Simulation summary

formula & space group & system & experimental value & functional & remark & valence band maximum below the vacuum level [eV] \\
\hline
maricite-type AgMgVO$_4$ & - & (101) facet, terminated by O (out of Ag$_2$VO) over 2 O, Ag$_2$V (out of Ag$_2$VO) and V, from the bulk band edges & - & HSE06 & - & 8.07 \\
CsCl-type CsI & Pm-3m & (110) facet, terminated by CsI over CsI, from the bulk band edges & CsI (Pm-3m): ionisation energy 6.45 eV (photoelectric threshold) & HSE06 & - & 5.81 \\
SrGaAlTe4 & P4/nbm & (100) surface, ending in 2 Te over SrGaAl, from the bulk band edges & - & r2SCAN+rVV10 & - & 5.67 \\
Ba$_2$MgO$_3$ & C2/c & (10-1) facet, terminated by BaMg over BaO$_2$, from the bulk band edges & - & HSE06 & - & 4.36 \\
alpha-MgH2 & P42/mnm & (110) surface, ending in H over Mg2H2, from the bulk band edges & - & HSE06 & - & 7.28 \\
AgZn$_2$GaSe$_4$ & I-42m & (110) facet, terminated by Se over 2 Zn, from the bulk band edges & - & HSE06 & - & 6.28 \\
Sr$_2$SnO$_4$ & P4$_2$/ncm & (100) facet, terminated by a half layer of O over O, from the bulk band edges & - & HSE06 & - & 7.06 \\
thenardite (Na2SO4) & Fddd & (010) surface, ending in 2 O over Na, from the bulk band edges & - & HSE06 & - & 8.36 \\
Ca3Ga2P4 & C2/c & (10-1) surface, ending in Ga over CaP, from the bulk band edges & - & r2SCAN & - & 3.86 \\
Ca$_4$Ta$_2$O$_9$ & P2$_1$/c & (10-3) facet, terminated by Ca$_2$Ta$_2$O$_5$ over O, from the bulk band edges & - & r2SCAN & - & 6.49 \\
Mg2C & Fm-3m & (331) surface, ending in Mg over C, from the bulk band edges & - & r2SCAN & - & 3.76 \\
LaAsTe & Pnma & (001) facet, terminated by LaTe over As, from the bulk band edges & - & HSE06 & - & 4.14 \\
jimboite (Mn$_3$(BO$_3$)$_2$) & - & (010) facet, terminated by O over B, 2 O and 3 Mn, from the bulk band edges & - & r2SCAN+U & - & 6.41 \\
RbEr$_2$Cu$_3$S$_5$ & Cmcm & (130) facet, terminated by Cu over Rb, from the bulk band edges & - & r2SCAN & 4f levels left out & 4.26 \\
Cu2ZnSiSe3S & Cm & (11-1) surface, ending in half a plane of Zn over Se, from the bulk band edges & - & HSE06 & - & 5.43 \\
Rb$_2$In$_3$ & I4/mmm & (101) facet, terminated by Rb over In, from the bulk band edges & - & HSE06 & - & 2.28 \\
AgCr5S8 & P21/m & (001) surface, ending in Ag over 2 S, from the bulk band edges & - & r2SCAN & - & 4.65 \\
ordered ZnSe$_{0.5}$S$_{0.5}$ & P-4m2 & (100) facet, terminated by ZnSe over ZnS, from the bulk band edges & - & HSE06 & - & 6.51 \\
alpha-Zr2O(PO4)2 & C2/m & (10-1) surface, ending in ZrO3 over O, from the bulk band edges & - & r2SCAN & - & 7.38 \\
Ba$_2$ScO$_3$F & I4mm & (100) facet, terminated by Ba$_2$ScO$_3$F over Ba$_2$ScO$_3$F, from the bulk band edges & - & r2SCAN & - & 4.08 \\
high-temperature clinoenstatite (MgSiO$_3$) & - & (110) facet, terminated by O over Mg, from the bulk band edges & - & HSE06 & - & 8.75 \\
GdMoO$_4$Cl & C2/m & (001) facet, terminated by Cl over Gd, 2 O, O and Mo, from the bulk band edges & - & HSE06 & - & 9.34 \\
NaCuF3 & P21/c & (010) surface, ending in F over F and Na, from the bulk band edges & - & HSE06 & - & 7.96 \\
β-OsP4 & P-1 & (22-1) surface, ending in 2 P over Os3P8, from the bulk band edges & - & HSE06 & - & 5.67 \\
SrCuScTe$_2$S & Cmcm & (011) facet, terminated by Cu over Te, from the bulk band edges & - & HSE06 & - & 5.32 \\
MgS & R3m & (01-12) surface, ending in half a plane of Mg over S, Mg and S, from the bulk band edges & - & r2SCAN & - & 6.85 \\
Ba3GeO5 & P4/ncc & (100) surface, ending in Ba over O, from the bulk band edges & - & r2SCAN & - & 2.13 \\
Fe$_{11}$O$_{12}$ & P-1 & (010) facet, terminated by Fe$_{3.5}$O$_3$ (out of Fe$_4$O$_3$) over O, from the bulk band edges & - & r2SCAN+U & - & 3.95 \\
orthorhombic perovskite LaYO$_3$ & - & (001) facet, terminated by 2 O over O, from the bulk band edges & - & r2SCAN & - & 5.54 \\
Sr$_2$Co(BO$_3$)$_2$ & C2/m & (001) facet, terminated by Sr over 2 O, from the bulk band edges & - & HSE06 & - & 4.56 \\
MgGeSb$_2$ & I-42d & (101) facet, terminated by a half layer of Sb over Mg, from the bulk band edges & - & HSE06 & - & 4.53 \\
RuSeS & P213 & (100) surface, ending in SeS over Ru, from the bulk band edges & - & r2SCAN & - & 5.37 \\